compound; space group; theory; result
Li2MgS2; P3m1; r2SCANh; magnetization M 0.00 Bohr magnetons per atom
HfO6Ti2; P42/mnm; r2SCAN+rVV10; "theoretical density 6.20 g/cc; energy relative to the most stable decomposition products 42 meV per atom; cohesive energy 7.23 eV per atom"
Ga3SbTe3; Cm; r2SCAN+rVV10; "theoretical density 5.61 g/cc; energy relative to the most stable decomposition products 40 meV per atom; cohesive energy 3.09 eV per atom"
Cr3La5O18Tc3; Cm; r²SCAN; "site magnetic moment (max.) 2.27 μ_B; magnetization 0.00 T; energy change from FM to the most stable non-FM ordering -150 meV per magnetic atom"